Simulation summary

crystal; symmetry; case; theory; remark; result
Sc10Sb3Te3; No. 189; indium substituting for scandium (next to 3 Sb, 2 Sc and 3 Te), 1/20 substitution; r2SCAN+SOC; -; DOS near E_F (about ±0.4 eV) 0.746 states/eV per atom
AlBN2 (11-20) surface; No. 160; 7.1 Å slab; LAK; -; valence band maximum below the vacuum level 5.04 eV
Al2NiTb; No. 63; -; DFT-PBEsol; -; formation energy from the elements -0.62 eV atom⁻¹
AlMo; No. 129; -; DFT-HSE06; doubtful: it includes the strain energy of another functional's geometry; formation energy from the elements -0.26 eV atom⁻¹
Sn3In3Au3Pd; No. 156; -; r2SCAN+SOC; doubtful; DOS near E_F (about ±0.4 eV) 0.309 states/eV per atom
ordered Cs0.5Rb0.5CO; No. 63; -; vdW-DF-C09; -; theoretical E_g 2.18 eV
CoCaF4 (001) surface; No. 88; 10.9 Å slab; DFT-PBEsol; -; maximum atom-resolved spin moment 2.547 Bohr magnetons
Ga2BP3 (11-20) surface; No. 156; 5.4 Å slab; DFT-HSE06; -; surface energy σ 0.79 J/m2
AgPdCaSi2 (100) surface; No. 119; 4.2 Å slab; DFT-HSE06; doubtful: it includes the strain energy of another functional's geometry; surface energy σ 0.99 J/m2
Ga4Co3Mn; No. 123; iron substituting for cobalt (8-fold site), 1/12 substitution; DFT-PBEsol; -; "DOS near E_F (about ±0.4 eV) 0.552 states/eV per atom; electron spin polarization in an energy window around E_F -3.67 %; net μ_spin per cell 8.89 Bohr magnetons; maximum atom-resolved spin moment 2.334 Bohr magnetons"
AcSCl; No. 216; selenium substituting for chlorine, 1/16 substitution; HSE06+SOC; -; "theoretical largest spacing between adjacent energy levels near the Fermi level 3.425 eV; net μ_spin per cell 0.996 Bohr magnetons; maximum atom-resolved spin moment 0.319 Bohr magnetons; maximum on-site orbital magnetic moment (absolute value) 0.281 Bohr magnetons"
Tl3AgTe2 (100) surface; No. 14; 9.9 Å slab; sX-LDA; -; theoretical lowest direct bandgap 1.057 eV
InZn2AgSc4; No. 166; aluminum substituting for zinc, 1/8 substitution; DFT (LDA); doubtful: it includes the strain energy of another functional's geometry; ΔE_sub -0.20 eV
CoZrGe; No. 62; -; PBEsol+DMFT; -; theoretical E_g 0.00 eV
Y2Pt5Cu5; Pmmm; neutral H interstitial, 24-atom cell; optB88-vdW; -; DOS near E_F (about ±0.4 eV) 0.367 states/eV per atom
Tl2MnCl2Br4; I4/mmm; neutral Br vacancy, 36-atom cell; DFT-PBEsol; -; "net μ_spin per cell 13 Bohr magnetons; maximum atom-resolved spin moment 3.446 Bohr magnetons"
NiPd2Ge4 (11-20) surface; No. 166; 9.6 Å slab; DFT-HSE06; -; vacuum work function 4.69 eV
Cu2Ni7La3; No. 12; cobalt substituting for nickel (6-fold site), 1/21 substitution; DFT-r2SCAN; -; ΔE_sub 0.72 eV
LuH3; No. 165; neutral hydrogen-site vacancy (next to 6 H and 3 Lu), calculated in a cell of 24 atoms; DFT-HSE06; doubtful: the moment doesn't fit the electron count, so bands are partly filled on this k-mesh; "theoretical largest spacing between adjacent energy levels near the Fermi level 0.278 eV; theoretical gap between the highest occupied and lowest unoccupied levels 0.000 eV; net μ_spin per cell 0.750 Bohr magnetons; maximum atom-resolved spin moment 0.043 Bohr magnetons"
Pt2PdZn4; I4/mmm; Ag substituting for Zn, 1 in 16; DFT-PBEsol; -; ΔE_sub 0.81 eV
RhFe3Zr2; No. 194; neutral iron-site vacancy, calculated in a cell of 36 atoms; PBEsol+DMFT; -; "largest persistent d-electron local moment in the paramagnet 0.883 Bohr magnetons; largest equal-time local magnetic moment of any d shell 2.006 Bohr magnetons"
Cu2In3; P-3m1; Cd substituting for In (11-fold site), 1 in 18; DFT-r2SCAN; -; "lattice parameter a 4.501 Å; c 5.446 Å; mean distance between the dopant and its 11 nearest neighbours 2.962 Å; volume change per atom -0.745 %"
marcasite-type RuN2 (001) surface; -; 6.7 Å slab; DFT-PBEsol; -; vacuum work function 4.08 eV
RhIr2 (001) surface; No. 71; 16.2 Å slab; DFT (LDA); -; vacuum work function 4.87 eV
Cu3Au-type Pt3Ti; -; indium substituting for platinum, 4.17% In doping; DFT-HSE06; -; DOS near E_F (about ±0.4 eV) 0.596 states/eV per atom
AlFeMnNb (110) surface; No. 216; 4.2 Å slab; TASK; -; vacuum work function 4.06 eV
HfSiO4 (110) surface; No. 141; 7.0 Å slab; DFT-r2SCAN; -; "mean distance to the closest neighbouring atom 1.715 Å; film thickness (nucleus to nucleus) 6.506 Å; minimum atomic pair distance r_min 1.623 Å"
Ru2Si; No. 12; -; DFT-r2SCAN; -; DOS near E_F (about ±0.4 eV) 0.633 states/eV per atom
Pd25Ge9; P-3; Pt substituting for Pd (next to 3 Ge and 9 Pd), 1 in 25; r2SCAN+D3(BJ); -; DOS near E_F (about ±0.4 eV) 0.409 states/eV per atom
L12 ScGa3; Pm-3m; Zn substituting for Ga, 1 in 24; vdW-DF2; doubtful: it includes the strain energy of another functional's geometry; ΔE_sub 0.04 eV
AgPd14Cr; No. 123; neutral palladium-site vacancy (site 1 of 5), calculated in a cell of 32 atoms; DFT-PBEsol; -; "average outward movement of the atoms coordinating the defect site -0.042 Å; largest displacement of a host atom 0.043 Å"
CoMg4; No. 87; neutral cobalt-site vacancy, calculated in a cell of 60 atoms; DFT-PBEsol; -; "DOS near E_F (about ±0.4 eV) 0.568 states/eV per atom; electron spin polarization in an energy window around E_F -3.49 %; net μ_spin per cell 0.712 Bohr magnetons; maximum atom-resolved spin moment 0.311 Bohr magnetons"